Computed values

PBEsol run on TiS2I2, Sb substituting for S (site 1 of 2) in a sheet, 1 in 12 finished: calculated max. energy gap near E_F = 0.807 eV, calculated HOMO-LUMO gap = 0.199 eV
WC run on YAuSi, (001) film, about 12 Å thick (on the ordered crystal's own axes) finished: electronic DOS in a window of about ±0.2 eV centered on the Fermi energy = 0.603 states/eV per atom
r²SCAN+D3(BJ)-ATM run on RbSnCl3 in P21/m, (100) surface, 5.5 Å film finished: EA = 2.87 eV
r²SCAN run on MgScInS4 in Imma, Sb(S) defect (next to 1 In, 2 Mg and 1 Sc), sublattice concentration 1/16 finished: substitutional energy = 3.60 eV
SOGGA run on In3Ga2As3Sb2 in Imm2, (100) surface, 8.6 Å film finished: calculated VBM–CBM gap = 0.58 eV
r²SCAN run on Zr2TiRh3 in Immm finished: cell volume per atom = 17.0 Å³/atom
rev-vdW-DF2 run on TiHfPt2Se8 in P2/m finished: electronic DOS in a window of about ±0.4 eV centered on the Fermi energy = 0.340 states/eV per atom
HSE06 run on Ir3Ni5Si8 in Cm, Pt substituting for Ir (6-fold site), 1 in 6 finished: substitutional energy = 0.33 eV
rev-vdW-DF2 run on V2SeS3H2 in Pm finished: hole effective mass (harmonic mean over directions) = 2.212 m0, median optical excitation energy = 3.353 eV, energy of mixing ΔE_mix (reference states: VSe2H and VS2H, both in space group R3m) = -0.599 meV atom⁻¹
BEEF-vdW run on NbRhCoGa in F-43m finished: calculated VBM–CBM gap = 0.00 eV
HSE06 run on (100)-oriented La2SnO5 surface in Pbam, 9.8 Å thick film finished: E_surf = 0.73 J/m2
PBEsol run on (110)-oriented RuRhCo surface in I4mm, 9.3 Å thick film (remark: doubtful) finished: electronic DOS in a window of about ±0.2 eV centered on the Fermi energy = 1.458 states/eV per atom, degree of spin polarisation around E_F = -16.21 %, largest single-site spin moment (m_max) = 1.451 μB
LDA run on (11-20)-oriented CoWP2 surface in P63/mmc, 6.5 Å thick film (remark: doubtful) finished: electronic DOS in a window of about ±0.2 eV centered on the Fermi energy = 0.742 states/eV per atom
HSE06 run on Sr2Ni4GeSi in P-3m1, neutral V(Ni) defect (next to 3 Ni and 3 Si), 32 atoms per supercell, pure elements as reference (remark: doubtful: it includes the strain energy of another functional's geometry) finished: formation energy = 1.07 eV
HSE06 run on Ga2Al5N7 in Imm2, C(N) defect (site 2 of 4), C doping level: 2.86% finished: calculated max. energy gap near E_F = 2.373 eV, calculated HOMO-LUMO gap = 1.668 eV, net magnetic moment of the simulation cell (spin only) = 1 μB, largest single-site spin moment (m_max) = 0.451 μB
GLLB-SC run on BaZnTiSe4 in P4/nbm finished: CBM effective mass = 3.37 m0
HISS run on AuO in P21/c finished: calculated VBM–CBM gap = 1.45 eV
PBEsol run on (11-20)-oriented KRuTeO6 surface in P312, 10.4 Å thick film (remark: not the ground state) finished: magnetization M = 0.11 μ_B/atom
r²SCAN+D3(BJ) run on TiV3C2P2 in P3m1, neutral N(i) defect, calculated in a cell of 32 atoms finished: electronic DOS in a window of about ±0.4 eV centered on the Fermi energy = 0.413 states/eV per atom
r²SCAN run on BaSrCdPBi in Cmc21 finished: calculated VBM–CBM gap = 0.37 eV
r²SCAN run on tau-MnAl in P4/mmm, Fe(Al) defect, sublattice concentration 1/16 (remark: doubtful) finished: net magnetic moment of the simulation cell (spin only) = 46.17 μB
r²SCAN run on (100)-oriented CsAuSe3 surface in C2/c, 9.1 Å thick film finished: E_surf = 0.18 J/m2
r²SCAN+rVV10 run on PtGeS2Se in C2/m, P(S) defect (2-fold site), P doping level: 5% finished: a = 14.43 Å, lattice parameter b = 3.531 Å, c = 9.422 Å, mean distance between the dopant and its 2 nearest neighbours = 2.320 Å, change in cell volume per atom = -0.014 %
HLE16 run on cubic perovskite CsYbBr3, Cl(Br) defect, sublattice concentration 1/24 (remark: 4f levels left out) finished: calculated max. energy gap near E_F = 6.000 eV, calculated HOMO-LUMO gap = 6.000 eV